NbWTi2O8 (Immm)
functional: r²SCAN
density of states within about 0.4 eV of the Fermi energy: 0.506 states/eV per atom

Mo1 S8 Ta1 W2 (P3m1, no. 156)
functional: r²SCAN
density of states within about 0.4 eV of the Fermi energy: 0.165 states/eV per atom

Al1 Mg14 Sb1 (P-6m2, no. 187), ε_biax = -2.4% in the (10-10) plane
functional: r²SCAN
remark: doubtful
density of states within about 0.4 eV of the Fermi energy: 0.350 states/eV per atom

Co7 Ge6 Sc4 (Im-3m, no. 229), +0.8% strain applied along the [111] axis
functional: rev-vdW-DF2
density of states within about 0.4 eV of the Fermi energy: 0.581 states/eV per atom